(0001)-oriented α-Al<sub>2</sub>O<sub>3</sub> with a hydroxylated surface, 15.3 bridge-bonded OH per nm², reaction O-H* + (O)2Al(OiPr)* → (O)3Al* + iPrOH (later ligand exchange; following O-H* + AlMe2(OiPr) → O-AlMe(OiPr)* + CH4 and then O-H* + O-AlMe(OiPr)* → (O)2Al(OiPr)* + CH4; the grafted Al is bonded to two O and one OH of the surface), 1.37 nm² supercell; ωB97M-V//r2SCAN+rVV10 (remark: not checked against measurements); energy of reaction to the separated products: 1.89 eV; ΔE(ads. products), pre-desorption reaction energy: 0.40 eV; product desorption energy: 1.49 eV
HCOOH* → HCO* + OH* on Ir(211) precovered with 12.8 F atoms/nm², supercell area of 1.09 nm²; optB88-vdW//rev-vdW-DF2 (remark: not checked against measurements; the layer rearranges into a higher form than its reference, and a lower one may exist); Δ<sub>r</sub>E for separately adsorbed species: 1.05 eV
(2×1) Si(100) with F on every dimer atom, one each, etch step Cl(g) → Cl (on the site's own Si), with the surface's Si-Si parted (the first reaction of Cl• near the Si-Si dimer bond of (*Si)2(*SiF)SiF), 1.18 nm² supercell; RPBE//r2SCAN+rVV10 (remark: not checked against measurements; the path was followed in a higher electronic state; without the halogen atom's spin-orbit coupling); reaction energy from the separated reactants to the product: -1.38 eV
*Rh(CH<sub>2</sub>CHCH<sub>2</sub>)(CO)<sub>2</sub> + *O → *Rh(CH<sub>2</sub>CHCH)(CO)<sub>2</sub> + *OH on Rh(100); RPBE//rev-vdW-DF2 (remark: this method puts whole depositions too far uphill); Δ<sub>r</sub>E for separately adsorbed species: -0.30 eV
reaction Co(tmeda)Cl2* + BH2* → Co(tmeda)Cl* + BH2Cl* on Co(0001), tmeda: tetramethylethylenediamine; rev-vdW-DF2 (remark: this method puts whole depositions too far uphill; a bond is so stretched that an adsorbate may be little more than its pieces; a pose with a barely broken bond is lower); Δ<sub>r</sub>E for separately adsorbed species: 0.20 eV
adsorbed CHCHCCHC → adsorbed CHCHCCC + adsorbed H on η2-CuAl(001) with Al/Cu termination, lattice axes labelled so that b < c < a; RPBE//rev-vdW-DF2 (remark: not checked against measurements); Δ<sub>r</sub>E for separately adsorbed species: 0.33 eV
silicon oxycarbide (amorphous, 9 at% C, 0 at% H, model formula Si<sub>42</sub>C<sub>10</sub>O<sub>64</sub>), reaction Si-C + HCl → Si-Cl + H-C of one molecule with one Si-C bond, reaction at Si having 3 Si–O and 1 Si–C bonds, cleaving a representative 1.89 Å bond to C that is 4-fold coordinated by Si at 107°, 114° and 117° to the cleaved bond; rev-vdW-DF2 on r2SCAN+rVV10 geometries (remark: the same calculation in r2SCAN+rVV10 missed its lab check on reaction energies; the glass is a bond-switching model); energy of reaction from the separated gas molecule and glass, negative when energetically favored: 1.89 eV
decomposition of MoO<sub>2</sub>I* into MoO<sub>2</sub>* and I* over the Mo/Si-terminated (110) facet of MoSi<sub>2</sub> in its tetragonal phase; rev-vdW-DF2 (remark: this method puts whole depositions too far uphill); Δ<sub>r</sub>E for separately adsorbed species: 0.19 eV
reaction AlH(MeCp)* → Al(MeCp)* + H* on Al-terminated D023-ZrAl3(110); RPBE//rev-vdW-DF2 (remark: this method puts whole depositions too far uphill); Δ<sub>r</sub>E for separately adsorbed species: -0.11 eV
reaction Al(C2H5)(EtCp)* → Al(C2H5)* + (EtCp)* on Al/Ru-terminated RuAl(110); rev-vdW-DF2 (remark: this method puts whole depositions too far uphill; an adsorbate's ring lies on the surface, and has nearly left its metal); Δ<sub>r</sub>E for separately adsorbed species: -0.42 eV
OH-terminated α-cristobalite SiO<sub>2</sub>(101) with 4.9 OH nm⁻² as single silanols, reaction O-SiH(NMe2)2* + OH → O-SiH(NMe2)(OH)* + NMe2 (ligand's substitution by a radical; following O-H* + SiH(NMe2)3 → O-SiH(NMe2)2* + HNMe2; the grafted Si is bonded to one O of the surface), cell area 1.63 nm²; r2SCAN+rVV10 (remark: not checked against measurements); energy of the separated products relative to the separated reactants: -1.55 eV; ΔE<sub>rxn</sub> (separated reactants → separated products, best site found): -1.64 eV; energy change on going from infinitely separated reactants to surface-bound products, before any desorb: -2.28 eV; gaseous product desorption energy: 0.73 eV
CH<sub>3</sub>N* → CH<sub>2</sub>N* + H* on the Al-terminated Ni<sub>2</sub>Al<sub>3</sub>(10-11) surface; rev-vdW-DF2 (remark: not checked against measurements); Δ<sub>r</sub>E for separately adsorbed species: 0.03 eV
glassy HfSiO<sub>4</sub>, reaction Hf-O + HBr → Hf-Br + H-O of one molecule with one Hf-O bond, at one representative 2.11 Å Hf–O bond, attacked Hf coordinated by 6 O, leaving O by 1 Si and 2 Hf at 92° and 135° to that bond; rev-vdW-DF2 on r2SCAN+rVV10 geometries (remark: the same calculation in r2SCAN+rVV10 missed its lab check on reaction energies; a learned potential made the glass; other bonds change too; the search is unsure in glasses with a metal; the attacked bond doesn't fully break); energy of reaction from the separated gas molecule and glass, negative when energetically favored: 1.23 eV
amorphous Si<sub>3</sub>N<sub>4</sub> functionalized with NH<sub>2</sub> (4.3/nm²) and NH (4.3/nm²), etch step (*N)3Si(NH2) + HF(g) → (*N)3SiF + NH3(g) (HF replacing NH2, with a neighbouring group of the surface as the proton's relay), scission of the 1.72 Å bond at the Si with starting Si-N bonds of 1.72, 1.75, 1.77 and 1.77 Å, in-plane cell area 1.16 nm²; RPBE//r2SCAN+rVV10 (remark: not checked against measurements; its edge-sharing tetrahedra may be unusually reactive; one patch of a glass that a learned potential made; one site of one small amorphous model; the surface is metastable, as it has a lower form); energy of the separated products relative to the separated reactants: -1.18 eV; final-state energy relative to the separated reactants (products still adsorbed): -1.16 eV; desorption energy of the gas-phase product: -0.02 eV
glassy GeSe, reaction Ge-Ge + HCl → Ge-Cl + H-Ge of one molecule with one Ge-Ge bond, at one 2.52 Å bond picked as typical, with the attacked Ge bonded to 4 Ge, and the leaving Ge to 2 Se and 2 Ge at angles of 85°, 114° and 120° to the bond; rev-vdW-DF2 on r2SCAN+rVV10 geometries (remark: the same calculation in r2SCAN+rVV10 missed its lab check on reaction energies; a learned potential made the glass; other bonds change too); energy of reaction from the separated gas molecule and glass, negative when energetically favored: 1.26 eV
the reaction AlI2* + CuI* → AlI3* + Cu* on Al/Cu-terminated θ-CuAl2(101); rev-vdW-DF2 (remark: this method puts whole depositions too far uphill); Δ<sub>r</sub>E for separately adsorbed species: -0.01 eV
glassy WO<sub>3</sub>, reaction W-O + H2S → W-SH + H-O of one molecule with one W-O bond, single 1.94 Å bond picked for low TS energy, attacked W 5-fold coordinated by O, leaving O 2-fold coordinated by W, bond angle at that O 105°; PBE0-D3(BJ) on r2SCAN+rVV10 geometries (remark: the same calculation in r2SCAN+rVV10 missed its lab check on reaction energies; a learned potential made the glass; other bonds change too; its cells are open ones, with large voids; the search is unsure in glasses with a metal; the attacked bond doesn't fully break; counted from a lower form of the glass); energy of reaction from the separated gas molecule and glass, negative when energetically favored: -0.79 eV
Si<sub>0.5</sub>Ge<sub>0.5</sub>(100)-(2×1) with one Cl per dimer atom, etch step Cl(g) → Cl (on its neighbour Si), with the surface's Ge-Si parted (the first reaction of Cl• near the Ge-Si dimer bond of (*Si)2(*SiCl)GeCl), near the site: one Si atom starts bonded to Cl at 2.04, Ge at 2.38, Ge at 2.39, Ge at 2.46 Å, 1.22 nm² cell; rev-vdW-DF2//r2SCAN+rVV10 (remark: not checked against measurements; a structure isn't fully relaxed; its electronic state is in doubt; one random arrangement of the alloy; without the halogen atom's spin-orbit coupling); reaction energy from the separated reactants to the product: -1.86 eV
otherwise hydrogen-covered germanium (001)-(2×1) surface, reaction AsH2* + H* → AsH* + H2(g) (elimination from an adsorbed fragment; the group's H leaves with the other site's H) at the two atoms of one dimer (Ge-AsH2 and Ge-H), 2.56 nm² supercell; rev-vdW-DF2//r2SCAN+rVV10 (remark: not checked against measurements; the path's product lies well above the lowest); energy of reaction to the separated products: 1.56 eV; ΔE(ads. products), pre-desorption reaction energy: 1.51 eV; product desorption energy: 0.05 eV
dissociation of adsorbed CH<sub>3</sub>OH to adsorbed CH<sub>3</sub> and OH on the Ru(0001) surface with CO preadsorbed at a coverage of 9.8 nm⁻², supercell area of 1.02 nm²; r2SCAN+rVV10//rev-vdW-DF2 (remark: not checked against measurements); Δ<sub>r</sub>E for separately adsorbed species: -0.50 eV
hydroxylated monoclinic HfO2(-111), with 2.3 terminal OH and 2.3 bridging OH per nm², reaction O-H* + O-Zr(OH)3* → (O)2Zr(OH)2* + H2O (condensation; following O-H* + ZrCl4 → O-ZrCl3* + HCl and then O-ZrCl3* + H2O → O-ZrCl2(OH)* + HCl and then O-ZrCl2(OH)* + H2O → O-ZrCl(OH)2* + HCl and then O-ZrCl(OH)2* + H2O → O-Zr(OH)3* + HCl; the grafted Zr is bonded to two O and one OH of the surface), 1.31 nm² cell; r2SCAN+rVV10 (remark: not checked against measurements); energy of reaction to the separated products: 2.10 eV; reaction energy to separated products at the most favorable site found: 1.97 eV; ΔE(ads. products), pre-desorption reaction energy: 0.82 eV; product desorption energy: 1.28 eV
monolayer MoS2, with one top S in 16 missing, reaction AlMe3 → AlMe2* + Me* (dissociative adsorption), 1.40 nm² supercell; RPBE//r2SCAN+rVV10 (remark: not checked against measurements; the path was followed in a higher electronic state); reaction energy relative to the separated reactants: 2.20 eV
the reaction Mo(NH2)(PF3)2* → Mo(PF3)2* + NH2* on Mo/N-terminated β-Mo2N(001); optB88-vdW//rev-vdW-DF2 (remark: this method puts whole depositions too far uphill); Δ<sub>r</sub>E for separately adsorbed species: 0.24 eV
fluorinated monoclinic ZrO2(-111), with 18.0 F per nm², ligand transfer F* + SiHCl(CH3)2 → H* + SiFCl(CH3)2, which hands H to a top Zr atom (originally bonded to 5 F and 3 O), 1.33 nm² cell; ωB97M-V//r2SCAN+rVV10 (remark: not checked against measurements; the product has a lower form; the starting site has a lower form; the surface is metastable, as it has a lower form); net reaction energy including product desorption, relative to the separated reactants: 0.72 eV; E<sub>des</sub> of the gaseous product: 0.63 eV